Compound, Space group, Method, Lattice thermal conductivity in r2SCAN with dispersion forces at 300 K in the worst direction [W/(m K)], "Mean width of the phonons, as a share of their frequency, at 300 K by the Boltzmann equation in r2SCAN [%]", Ratio of the lattice thermal conductivity in r2SCAN with dispersion forces at 300 K in the best direction to that in the worst, Free path beyond which half of the heat is carried at 300 K by the Boltzmann equation in r2SCAN [nm], Mean lattice thermal conductivity with one isotope of each element at 300 K by the Boltzmann equation in r2SCAN [W/(m K)], Lattice thermal conductivity in its best direction at 300 K by the Boltzmann equation in r2SCAN [W/(m K)]
Ca3As2P, "P-62m, No. 189", r2SCAN+rVV10, 4.48, 1.3, 1.2, 43.1, 4.77, 5.26